| Compound | System | Functional | Remark | Minimum adsorbate–surface P–Rh distance [angstrom] | F-P bond length of the adsorbed species [angstrom] |
|---|---|---|---|---|---|
| PF₃ on N-precovered Rh(111) (6.0 N/nm²) | A = 1.01 nm² | rev-vdW-DF2 | the layer rearranges into a lower form than its reference | 2.17 | 1.57 |